Relaxed structures from a DFT study of Si on C's site near the interface of SiO2 on the polar faces of 4H-SiC (model 3)

They can include metastable forms and reference structures, such as a clean host or a free molecule. Learned potentials proposed many of the starting structures, and made any amorphous part.

A periodic cell (C181H16O124Si239, charge +1, net moment 1 μB), relaxed in HSE06:
560
Lattice="10.6704 11.089 0 -11.524 11.089 0 -0.2774 0.1456 26.3739" pbc="T T T"
C 4.119 4.494 0.594
C 3.273 7.485 0.585
C 3.691 15.58 0.612
C 2.848 18.569 0.59
C 0.036 0.052 0.749
C 1.95 2.18 0.735
C -0.971 3.011 0.735
C 1.148 5.218 0.742
C -5.588 9.641 0.682
C 5.508 9.65 0.677
C -3.487 11.869 0.665
C 7.606 11.878 0.674
C -6.496 12.609 0.689
C 4.602 12.613 0.708
C -1.386 14.093 0.718
C -4.388 14.85 0.664
C 6.704 14.851 0.685
C 0.728 16.307 0.748
C -1.803 5.965 0.797
C -4.787 6.706 0.768
C 6.312 6.71 0.752
C 0.335 8.169 0.798
C -2.583 8.976 0.815
C 8.513 8.982 0.803
C -8.687 10.41 0.831
C 2.412 10.409 0.837
C -0.386 11.137 0.751
C 1.533 13.267 0.752
C -2.224 17.055 0.782
C -0.093 19.26 0.792
Si 2.859 5.738 1.249
Si -7.819 13.835 1.212
Si 3.288 13.838 1.242
Si 0.723 3.495 1.337
Si -2.253 4.241 1.325
Si -3.07 7.202 1.349
Si -6.087 7.937 1.303
Si 5.011 7.945 1.287
Si -6.911 10.88 1.276
Si 4.187 10.885 1.285
Si -1.749 12.347 1.269
Si 9.343 12.352 1.278
Si -4.782 13.107 1.285
Si 6.31 13.115 1.313
Si 0.303 14.582 1.335
Si -2.668 15.325 1.294
Si -5.677 16.068 1.284
Si 5.417 16.068 1.308
Si 2.439 16.827 1.268
Si -3.492 18.299 1.325
Si -0.108 6.453 1.371
Si 2.029 8.657 1.375
Si -0.867 9.442 1.409
Si -3.92 10.177 1.364
Si 7.176 10.184 1.364
Si -0.53 17.544 1.364
Si 1.603 19.746 1.37
Si -1.295 20.534 1.403
Si -9.901 11.632 1.618
Si 1.199 11.63 1.624
C -7.816 13.841 3.136
C 0.744 3.496 3.231
C -2.245 4.234 3.219
C 2.875 5.726 3.161
C -3.082 7.212 3.233
C -6.089 7.938 3.2
C 5.011 7.948 3.183
C -3.929 10.156 3.237
C 7.166 10.162 3.239
C -6.93 10.884 3.193
C 4.168 10.887 3.201
C -1.792 12.36 3.195
C 9.302 12.363 3.202
C -4.789 13.095 3.171
C 6.301 13.108 3.203
C 3.297 13.847 3.168
C 0.325 14.583 3.228
C -2.656 15.315 3.187
C -5.663 16.064 3.184
C 5.43 16.067 3.198
C 2.458 16.818 3.179
C -0.523 17.547 3.248
C -3.502 18.316 3.206
C -0.1 6.456 3.255
C 2.041 8.663 3.264
C -0.919 9.422 3.287
C 1.613 19.753 3.258
C -1.347 20.515 3.281
C -9.913 11.63 3.409
C 1.188 11.628 3.415
Si 2.456 3.997 3.815
Si -3.523 5.472 3.836
Si 4.567 6.228 3.782
Si -4.375 8.426 3.844
Si 6.724 8.432 3.836
Si -5.223 11.376 3.833
Si 5.874 11.386 3.846
Si -3.082 13.593 3.813
Si 8.011 13.596 3.837
Si -6.098 14.307 3.752
Si 5.01 14.343 3.819
Si 2.035 15.089 3.825
Si -0.951 15.822 3.846
Si -3.913 16.571 3.773
Si 4.156 17.302 3.83
Si 0.309 1.791 3.904
Si -0.535 4.734 3.86
Si 1.607 6.942 3.868
Si -1.374 7.694 3.878
Si -7.355 9.166 3.857
Si 3.742 9.17 3.858
Si 0.768 9.883 3.946
Si -2.217 10.648 3.867
Si 8.879 10.652 3.87
Si -8.183 12.131 3.875
Si 2.918 12.137 3.885
Si -0.114 12.879 3.902
Si 1.185 18.032 3.866
Si -1.794 18.787 3.869
Si 0.341 20.973 3.939
C -6.095 14.287 5.638
C 2.461 3.997 5.727
C -3.521 5.473 5.733
C 4.566 6.234 5.682
C -4.377 8.422 5.738
C 6.723 8.427 5.737
C -5.222 11.37 5.73
C 5.874 11.382 5.741
C -3.086 13.598 5.721
C 8.009 13.599 5.736
C 5.016 14.344 5.719
C 2.04 15.089 5.728
C -0.941 15.826 5.744
C -3.894 16.575 5.657
C 4.159 17.304 5.727
C 0.319 1.786 5.786
C -0.527 4.738 5.755
C 1.61 6.947 5.764
C -1.38 7.694 5.768
C -7.358 9.171 5.753
C 3.741 9.173 5.757
C 0.763 9.898 5.821
C -2.228 10.644 5.762
C 8.869 10.646 5.764
C -8.199 12.128 5.765
C 2.902 12.135 5.771
C -0.105 12.875 5.784
C 1.186 18.039 5.76
C -1.799 18.787 5.763
C 0.336 20.987 5.812
Si -5.631 16.04 6.032
Si -4.796 13.094 6.315
Si 6.297 13.112 6.348
Si -2.644 15.326 6.323
Si 5.438 16.072 6.346
Si 0.752 3.511 6.384
Si -2.237 4.241 6.355
Si 2.88 5.712 6.371
Si -0.102 6.464 6.386
Si -3.092 7.196 6.364
Si -6.084 7.933 6.367
Si 5.02 7.942 6.366
Si 2.043 8.666 6.412
Si -0.953 9.411 6.41
Si -3.94 10.137 6.36
Si 7.158 10.152 6.369
Si -6.927 10.889 6.376
Si 4.171 10.898 6.381
Si -9.918 11.636 6.399
Si 1.186 11.64 6.402
Si -1.807 12.368 6.373
Si 9.285 12.373 6.383
Si -7.795 13.854 6.357
Si 3.318 13.863 6.366
Si 0.341 14.601 6.375
Si 2.463 16.81 6.371
Si -0.518 17.555 6.381
Si -3.508 18.299 6.355
Si 1.615 19.757 6.405
Si -1.376 20.507 6.407
C -2.232 4.249 8.237
C -3.092 7.199 8.247
C -4.801 13.053 8.214
C 6.292 13.112 8.231
C 3.31 13.869 8.247
C -2.594 15.336 8.22
Si -5.705 16.106 8.206
C 5.433 16.076 8.233
C -3.449 18.353 8.249
C 0.75 3.511 8.277
C 2.821 5.737 8.273
C -0.117 6.484 8.277
C -6.091 7.931 8.256
C 4.993 7.991 8.265
C 2.035 8.674 8.304
C -0.954 9.419 8.301
C -3.94 10.116 8.25
C 7.159 10.15 8.261
C -6.937 10.886 8.262
C 4.153 10.916 8.263
C -9.935 11.623 8.294
C 1.179 11.644 8.297
C -1.805 12.366 8.254
C 9.287 12.37 8.258
C -7.85 13.801 8.251
C 0.36 14.603 8.267
C 2.458 16.816 8.262
C -0.509 17.567 8.276
C 1.611 19.762 8.295
C -1.359 20.525 8.298
Si -3.946 3.756 8.833
Si 1.997 2.243 8.922
Si -0.963 3.003 8.875
Si 1.128 5.248 8.92
Si -1.815 5.979 8.88
Si -4.795 6.712 8.865
Si 3.301 7.441 8.944
Si 0.325 8.197 8.949
Si -2.652 8.902 8.92
Si -5.657 9.649 8.883
Si 5.434 9.706 8.89
Si -8.645 10.396 8.916
Si 2.456 10.405 8.92
Si -0.529 11.141 8.93
Si 10.56 11.149 8.932
Si -3.499 11.82 8.859
Si 7.58 11.881 8.862
Si -6.541 12.611 8.882
Si 4.575 12.64 8.872
Si 1.628 13.37 8.919
Si -1.324 14.076 8.872
Si -4.148 14.635 8.903
Si 3.725 15.583 8.886
Si 0.763 16.333 8.911
Si -2.208 17.088 8.891
Si 2.88 18.527 8.921
Si -0.091 19.291 8.945
Si -3.042 20.047 8.923
Si 3.899 4.395 9.01
Si 6.397 6.963 8.978
C -3.94 3.759 10.694
C -4.785 6.718 10.74
C -3.526 11.856 10.727
C 7.572 11.864 10.732
C -1.374 14.085 10.747
C -4.351 14.833 10.713
C -0.119 0.069 10.843
C -0.956 2.995 10.753
C 1.158 5.247 10.82
C -1.788 5.987 10.763
C 6.33 6.768 10.818
C -2.645 8.905 10.831
C -5.66 9.651 10.766
C 5.436 9.665 10.774
C -8.647 10.408 10.811
C 2.451 10.41 10.813
C -0.546 11.158 10.838
C -6.543 12.628 10.762
C 4.562 12.632 10.754
C -9.493 13.373 10.832
C 1.618 13.381 10.825
C 3.713 15.583 10.777
C 0.748 16.336 10.81
C -2.208 17.084 10.773
C 2.868 18.525 10.829
C -3.063 20.006 10.838
C 4.089 4.477 10.861
C 3.296 7.432 10.852
C 0.332 8.214 10.868
C -0.092 19.305 10.866
Si -2.224 4.251 11.307
Si -5.228 4.989 11.3
Si -4.818 13.089 11.295
Si 6.29 13.116 11.278
Si -2.623 15.352 11.324
Si -5.673 16.094 11.294
Si 0.726 3.518 11.417
Si -3.082 7.159 11.435
Si -6.079 7.919 11.388
Si 5.009 7.949 11.429
Si -3.949 10.133 11.386
Si 7.153 10.149 11.39
Si -6.933 10.888 11.395
Si 4.164 10.905 11.397
Si -9.926 11.646 11.446
Si 1.176 11.654 11.439
Si -1.86 12.384 11.427
Si 9.233 12.387 11.428
Si 0.317 14.612 11.412
Si 2.837 5.714 11.523
Si -0.102 6.486 11.47
Si -9.049 8.7 11.495
Si 2.042 8.705 11.503
Si -0.953 9.442 11.516
Si -7.789 13.851 11.515
Si 3.332 13.876 11.47
Si 2.444 16.797 11.476
Si -0.508 17.577 11.469
Si -3.484 18.272 11.478
Si -1.372 20.536 11.523
C -2.193 4.263 13.127
C -5.245 4.995 13.112
C -4.815 13.091 13.094
C 6.284 13.093 13.085
C -2.617 15.354 13.134
C -5.673 16.086 13.109
C 0.703 3.528 13.295
C -6.073 7.886 13.259
C 5.018 7.898 13.289
C -3.962 10.115 13.256
C 7.137 10.118 13.26
C -6.911 10.889 13.276
C 4.184 10.895 13.278
C -9.922 11.685 13.325
C 1.173 11.691 13.318
C -1.92 12.401 13.347
C 0.278 14.62 13.287
C -0.071 6.5 13.386
C -3.076 7.113 13.356
C -9.017 8.732 13.428
C 2.074 8.736 13.436
C 9.177 12.4 13.35
C 3.365 13.882 13.446
C 2.435 16.774 13.433
C -0.488 17.589 13.384
C -3.49 18.208 13.39
C 2.849 5.691 13.467
C -0.949 9.471 13.472
C -7.736 13.871 13.475
C -1.371 20.56 13.479
Si 0.231 1.804 13.842
Si -4.361 8.356 13.836
Si -5.204 11.424 13.775
Si 5.894 11.433 13.77
Si -0.193 12.898 13.836
Si -2.821 2.665 13.851
Si -0.591 4.772 13.891
Si -3.566 5.271 13.87
Si 4.627 6.15 13.871
Si 6.737 8.366 13.854
Si -8.17 12.112 13.933
Si 2.927 12.126 13.918
Si -3.246 13.753 13.854
Si -5.881 14.4 13.885
Si 5.219 14.4 13.879
Si -1.009 15.864 13.892
Si -3.992 16.364 13.877
Si 4.204 17.233 13.86
Si -1.393 7.694 14.012
Si -7.242 9.165 13.963
Si 3.846 9.179 13.98
Si -2.325 10.669 13.992
Si 8.773 10.672 13.998
Si 1.959 15.013 14.038
Si 1.225 18.096 14.039
Si -1.801 18.787 14.03
Si 2.376 3.92 14.058
Si 1.635 7.015 14.055
Si -10.294 10.002 14.071
Si 0.798 10.009 14.068
C -3.94 3.739 15.091
C -4.368 14.83 15.091
O -5.07 11.653 15.385
O 6.022 11.654 15.382
O -0.348 12.975 15.445
O 0.077 1.871 15.45
O -0.893 4.846 15.52
O -6.243 5.938 15.467
O 4.876 5.937 15.473
H -1.415 7.669 15.493
O -4.389 8.255 15.458
O 6.704 8.27 15.475
O 2.983 11.943 15.538
O -1.324 15.936 15.516
H -1.8 18.762 15.511
O -6.862 9.144 15.589
O 4.224 9.16 15.607
O -2.641 10.683 15.623
O 8.453 10.686 15.628
O -8.11 11.924 15.551
O 2.032 3.635 15.681
O 1.74 7.226 15.687
O -10.095 10.25 15.714
O 1 10.265 15.709
O 1.613 14.735 15.664
O 1.346 18.3 15.673
H -3.937 3.734 16.175
H -4.366 14.826 16.176
Si -3.984 11.103 16.45
Si 7.107 11.112 16.449
Si 0.992 2.649 16.523
Si -5.542 8.742 16.484
Si 5.548 8.758 16.498
Si 0.576 13.752 16.512
Si -9.142 11.258 16.602
Si 1.958 11.273 16.594
Si -0.589 4.892 17.107
Si 4.715 6.054 17.069
Si -1.015 15.989 17.102
Si 4.284 17.134 17.065
Si 1.856 6.767 17.236
Si 1.437 17.859 17.229
O -4.793 9.948 17.266
O 6.297 9.964 17.277
O -9.84 12.538 17.334
O 1.264 12.553 17.327
O -0.021 3.43 17.508
O 0.599 5.86 17.508
O 3.177 5.89 17.465
O -5.878 7.528 17.492
O 5.214 7.539 17.501
O -3.606 12.283 17.461
O 7.48 12.3 17.454
O -0.433 14.534 17.503
O 0.163 16.973 17.49
O 2.75 16.975 17.479
O -8.394 10.536 17.82
O 2.703 10.546 17.812
O 5.077 15.945 17.791
O -6.019 15.954 17.795
O -1.771 5.51 18.028
O -2.199 16.601 18.024
O 1.825 7.852 18.43
O 1.399 18.945 18.423
Si -3.913 12.754 18.954
Si 7.179 12.756 18.952
O -4.485 14.262 18.985
O 6.616 14.268 19.001
Si -5.792 15.187 19.197
Si 5.305 15.191 19.2
Si -1.474 6.286 19.449
O -0.586 7.658 19.43
Si -8.519 10.537 19.434
Si 2.581 10.54 19.426
Si -1.9 17.372 19.448
O -1.009 18.742 19.434
O -7.048 14.261 19.621
O 4.05 14.265 19.63
Si 0.91 8.227 19.727
O -4.983 11.77 19.681
O 6.105 11.774 19.676
Si 0.489 19.31 19.727
O -9.937 9.83 19.849
O 1.161 9.836 19.84
O -2.521 12.697 19.777
O 8.575 12.675 19.767
O -7.263 9.628 19.92
O 3.834 9.623 19.909
O -2.924 6.707 19.997
O -3.349 17.789 20.003
O -8.46 12.035 20.063
O 2.643 12.034 20.061
O -5.1 5.223 20.328
O -5.523 16.3 20.332
O -0.699 5.191 20.371
O -1.118 16.269 20.357
O -5.225 7.872 20.509
O 5.868 7.861 20.511
Si -4.322 6.563 20.779
Si -7.671 13.274 20.756
Si 3.428 13.273 20.76
Si -4.749 17.643 20.782
Si -6.319 8.941 21.038
Si 4.776 8.938 21.031
O 1.356 7.634 21.177
O 0.941 18.711 21.173
Si -5.237 11.693 21.291
Si 5.859 11.69 21.286
Si -2.462 12.775 21.383
Si 8.638 12.754 21.372
O -5.507 10.164 21.742
O 5.59 10.16 21.734
O -6.49 12.633 21.661
O 4.608 12.631 21.665
O -8.587 14.152 21.746
O -1.648 3.155 21.804
Si -0.739 4.48 21.819
O 2.508 14.143 21.755
O -2.089 14.268 21.823
Si -1.162 15.582 21.816
O -7.282 8.141 22.047
O 3.808 8.148 22.043
O -1.397 11.74 22.004
O 9.698 11.716 21.997
O -3.914 12.329 21.972
O 7.185 12.32 21.966
O 2.797 5.713 22.093
O 2.38 16.792 22.097
Si 2.47 7.288 22.298
Si 2.052 18.367 22.299
O 0.706 4.148 22.427
O -3.977 6.39 22.354
O 0.279 15.239 22.427
O -4.407 17.467 22.358
Si 2.304 4.263 22.613
Si 1.878 15.347 22.62
O -1.469 5.503 22.809
O -1.875 16.641 22.784
O -2.337 9.637 23.274
O 8.768 9.611 23.264
Si -2.85 5.993 23.429
Si 9.506 11.042 23.442
Si -1.588 11.062 23.448
Si -3.269 17.074 23.422
O 2.025 7.605 23.861
O 1.608 18.679 23.864
O -11.222 11.029 24.117
O -0.121 11.039 24.121
O 2.711 4.194 24.196
O 2.275 15.278 24.206
O -2.409 7.275 24.288
O -2.879 18.349 24.315
Si -3.016 8.734 24.43
Si -3.456 19.823 24.426
O -3.383 4.952 24.514
O -4.621 8.612 24.544
O 6.462 8.645 24.529
O -2.494 11.92 24.466
O 8.596 11.892 24.461
O -3.753 15.978 24.478
O -6.245 15.225 24.605
O 4.834 15.173 24.63
O -7.117 9.092 24.696
O 3.969 9.114 24.693
O -5.13 11.088 24.674
O 5.947 11.126 24.681
O -4.401 13.503 24.668
O 6.758 13.535 24.672
O 4.079 6.409 24.762
O 3.661 17.476 24.771
Si 3.174 7.736 25.048
Si 3.917 4.826 25.097
Si -7.914 7.716 25.053
Si 3.484 15.895 25.114
Si -5.698 9.661 25.201
Si 5.388 9.689 25.195
Si -3.93 12.071 25.187
Si 7.17 12.085 25.192
Si -4.768 14.958 25.183
Si 6.323 14.966 25.206
Si -10.706 11.483 25.566
Si 0.402 11.481 25.572
O 1.349 1.968 25.715
O 0.946 13.049 25.728
O -2.534 9.41 25.808
O 8.557 9.419 25.798
O 1.746 10.547 25.804
O -9.354 10.559 25.8
H -1.216 3.18 26.012
H 0.805 5.354 26.018
H -5.045 6.852 26.048
H 6.048 6.858 26.031
H -6.768 12.729 25.965
H 4.332 12.742 25.984
H -1.616 14.252 25.995
H 0.4 16.445 26.024
H -2.05 6.129 26.081
H 0.057 8.325 26.075
H -2.462 17.226 26.067
H -0.371 19.419 26.069
